single gas-phase pair of neutral He and Lu atoms, ΔE = E_pair − ΣE_atom, lowest electronic state identified | scalar-relativistic PBE0 (remark: not checked against measurements) | V(r = 0.1 Å): 8863.4 eV | V(r = 0.125 Å): 6075.9 eV | V(r = 0.15 Å): 4363.5 eV | V(r = 0.2 Å): 2432.4 eV | V(r = 0.25 Å): 1468.9 eV | V(r = 0.3 Å): 950.9 eV
single gas-phase pair of neutral Cu and Re atoms, ΔE = E_pair − ΣE_atom, lowest electronic state identified | scalar-relativistic LDA (remark: not checked against measurements) | V(r = 0.8 Å): 417.4 eV | V(r = 0.9 Å): 244.5 eV
single gas-phase pair of neutral Cl and W atoms, ΔE = E_pair − ΣE_atom, lowest electronic state identified | scalar-relativistic r2SCAN (remark: not checked against measurements; lacks spin-orbit coupling, which matters here) | V(r = 1.6 Å): 5.816 eV | V(r = 1.8 Å): -0.693 eV | V(r = 2 Å): -3.395 eV
single gas-phase pair of neutral C and Os atoms, ΔE = E_pair − ΣE_atom, lowest electronic state identified | scalar-relativistic PBE0 (remark: not checked against measurements) | V(r = 0.2 Å): 7203.5 eV | V(r = 0.25 Å): 4405.3 eV | V(r = 0.3 Å): 2876.0 eV | V(r = 0.35 Å): 1938.6 eV | V(r = 0.4 Å): 1339.8 eV | V(r = 0.45 Å): 951.1 eV
single gas-phase pair of neutral He and Br atoms, ΔE = E_pair − ΣE_atom, lowest electronic state identified | scalar-relativistic MP2 (remark: not checked against measurements) | V(r = 0.3 Å): 594.4 eV | V(r = 0.35 Å): 420.5 eV | V(r = 0.4 Å): 309.7 eV | V(r = 0.45 Å): 233.3 eV | V(r = 0.5 Å): 177.4 eV | V(r = 0.6 Å): 103.8 eV
single gas-phase pair of neutral Mg and Mn atoms, ΔE = E_pair − ΣE_atom, lowest electronic state identified | scalar-relativistic LDA (remark: not checked against measurements) | V(r = 1.6 Å): 5.266 eV | V(r = 1.8 Å): 2.757 eV | V(r = 2 Å): 1.272 eV | V(r = 2.2 Å): 0.439 eV | V(r = 2.4 Å): 0.068 eV | V(r = 2.6 Å): -0.212 eV
single gas-phase pair of neutral N and I atoms, ΔE = E_pair − ΣE_atom, lowest electronic state identified | scalar-relativistic ωB97M-V (remark: not checked against measurements) | V(r = 0.2 Å): 6936.2 eV | V(r = 0.25 Å): 4287.6 eV | V(r = 0.3 Å): 2823.3 eV | V(r = 0.35 Å): 1968.3 eV | V(r = 0.4 Å): 1427.0 eV | V(r = 0.45 Å): 1051.1 eV
single gas-phase pair of neutral Si and Rh atoms, ΔE = E_pair − ΣE_atom, lowest electronic state identified | scalar-relativistic MP2 (remark: not checked against measurements) | V(r = 0.5 Å): 1177.5 eV | V(r = 0.6 Å): 671.8 eV | V(r = 0.7 Å): 406.8 eV | V(r = 0.8 Å): 253.5 eV | V(r = 0.9 Å): 157.8 eV | V(r = 1 Å): 95.65 eV
single gas-phase pair of neutral Be and Au atoms, ΔE = E_pair − ΣE_atom, lowest electronic state identified | scalar-relativistic ωB97M-V (remark: not checked against measurements) | V(r = 0.45 Å): 702.1 eV | V(r = 0.5 Å): 515.6 eV | V(r = 0.6 Å): 294.9 eV | V(r = 0.7 Å): 177.3 eV | V(r = 0.8 Å): 109.0 eV | V(r = 0.9 Å): 66.56 eV
single gas-phase pair of neutral Sc and Xe atoms, ΔE = E_pair − ΣE_atom, lowest electronic state identified | scalar-relativistic PBE0 (remark: not checked against measurements) | V(r = 0.6 Å): 1071.7 eV | V(r = 0.7 Å): 641.1 eV | V(r = 0.8 Å): 412.1 eV | V(r = 0.9 Å): 278.3 eV | V(r = 1 Å): 191.9 eV | V(r = 1.1 Å): 131.3 eV
pair of neutral Pt atoms in vacuum, ΔE = E_pair − ΣE_atom, lowest electronic state identified | scalar-relativistic CCSD(T) (remark: not checked against measurements) | V(r = 0.45 Å): 7966.7 eV | V(r = 1 Å): 329.9 eV | V(r = 1.1 Å): 204.0 eV
single gas-phase pair of neutral Mn and Au atoms, ΔE = E_pair − ΣE_atom, lowest electronic state identified | scalar-relativistic Hartree-Fock (remark: not checked against measurements) | V(r = 2.2 Å): -0.116 eV
single gas-phase pair of neutral Xe and La atoms, ΔE = E_pair − ΣE_atom, lowest electronic state identified | scalar-relativistic Hartree-Fock (remark: not checked against measurements) | V(r = 3.75 Å): 0.171 eV
single gas-phase pair of neutral Cl and Cr atoms, ΔE = E_pair − ΣE_atom, lowest electronic state identified | scalar-relativistic ωB97M-V (remark: not checked against measurements) | V(r = 1.8 Å): -2.096 eV | V(r = 2 Å): -3.637 eV
single gas-phase pair of neutral C and Cs atoms, ΔE = E_pair − ΣE_atom, lowest electronic state identified | scalar-relativistic Hartree-Fock (remark: not checked against measurements) | V(r = 1 Å): 74.35 eV | V(r = 1.1 Å): 48.62 eV | V(r = 1.2 Å): 31.73 eV | V(r = 1.3 Å): 20.87 eV | V(r = 1.4 Å): 13.96 eV | V(r = 1.5 Å): 9.574 eV
an isolated pair of neutral Sr and Mo atoms, lowest electronic state found, relative to the separate atoms | scalar-relativistic CCSD(T) (remark: not checked against measurements) | V(r = 1.5 Å): 23.35 eV | V(r = 1.6 Å): 15.05 eV | V(r = 1.8 Å): 6.355 eV | V(r = 2.6 Å): 0.432 eV | V(r = 2.8 Å): -0.081 eV | V(r = 3 Å): -0.356 eV
an isolated pair of neutral Sb and Os atoms, lowest electronic state found, relative to the separate atoms | scalar-relativistic MP2 (remark: not checked against measurements; lacks spin-orbit coupling, which matters here) | V(r = 1.8 Å): 5.320 eV | V(r = 2 Å): -0.758 eV | V(r = 2.2 Å): -2.682 eV
an isolated pair of neutral Be and Ne atoms, lowest electronic state found, relative to the separate atoms | scalar-relativistic PBE0 (remark: not checked against measurements) | V(r = 0.6 Å): 81.69 eV | V(r = 0.7 Å): 46.07 eV | V(r = 0.8 Å): 26.26 eV | V(r = 0.9 Å): 15.26 eV | V(r = 1 Å): 9.141 eV | V(r = 1.1 Å): 5.718 eV
single gas-phase pair of neutral Al and Ta atoms, ΔE = E_pair − ΣE_atom, lowest electronic state identified | scalar-relativistic MP2 (remark: not checked against measurements; lacks spin-orbit coupling, which matters here) | V(r = 1.5 Å): 13.40 eV | V(r = 1.6 Å): 8.701 eV | V(r = 1.8 Å): 3.232 eV | V(r = 2.2 Å): -1.038 eV | V(r = 2.4 Å): -1.520 eV
single gas-phase pair of neutral Mg and Sb atoms, ΔE = E_pair − ΣE_atom, lowest electronic state identified | scalar-relativistic MP2 (remark: not checked against measurements) | V(r = 1.2 Å): 46.43 eV | V(r = 1.3 Å): 32.16 eV | V(r = 1.4 Å): 22.76 eV | V(r = 1.5 Å): 16.35 eV | V(r = 1.6 Å): 11.68 eV | V(r = 1.8 Å): 5.707 eV
single gas-phase pair of neutral P and Xe atoms, ΔE = E_pair − ΣE_atom, lowest electronic state identified | scalar-relativistic CCSD(T) (remark: not checked against measurements) | V(r = 1.1 Å): 111.0 eV | V(r = 1.2 Å): 77.99 eV | V(r = 1.3 Å): 54.39 eV | V(r = 1.4 Å): 37.60 eV | V(r = 1.5 Å): 25.85 eV | V(r = 1.6 Å): 17.75 eV
an isolated pair of neutral Cr and Se atoms, lowest electronic state found, relative to the separate atoms | scalar-relativistic LDA (remark: not checked against measurements) | V(r = 2 Å): -3.616 eV
single gas-phase pair of neutral F and V atoms, ΔE = E_pair − ΣE_atom, lowest electronic state identified | scalar-relativistic CCSD(T) (remark: not checked against measurements; less sure, as one determinant describes the pair poorly) | V(r = 0.2 Å): 4287.6 eV
single gas-phase pair of neutral Fe and La atoms, ΔE = E_pair − ΣE_atom, lowest electronic state identified | scalar-relativistic LDA (remark: not checked against measurements) | V(r = 0.3 Å): 8919.2 eV | V(r = 0.35 Å): 5980.2 eV | V(r = 0.4 Å): 4182.4 eV | V(r = 0.45 Å): 2956.2 eV | V(r = 0.5 Å): 2101.3 eV | V(r = 0.6 Å): 1130.1 eV